DFT results

Task: estimate the r²SCAN result for the (0001) facet of Hf4N (P-3m1).
Answer: surface energy 1.9 J/m²

Q: What does r²SCAN give for the (10-12) surface of Ba8Ca2V6O25 (P3)?
A: The surface energy is 0.7 J/m².

Task: estimate the r²SCAN result for the (10-11) facet of Ti8Os4Ir8Ge3Si5 (R3m).
Answer: surface energy 2.0 J/m²

Q: What does r²SCAN give for the (10-12) facet of Ni2AlSi (P63/mmc) (non-spin-polarized)?
A: The surface energy is 2.0 J/m².

Task: estimate the r²SCAN result for the (02-21) facet of Fe3CoAlSi3 (R3).
Answer: surface energy 2.2 J/m²

Q: What does r²SCAN give for the (31-1) facet of Li2Ta5Ru3Ir3Al2Sn3 (C2) (remark: may be polar)?
A: The surface energy is 2.3 J/m².

Q: What does r²SCAN+rVV10 give for the (20-1) surface of Er3CoI3 (P21/m) (no spin)?
A: The surface energy is 0.3 J/m².

Q: What does r²SCAN give for the (10-11) surface of Ir2Si (R-3m)?
A: The surface energy is 1.3 J/m².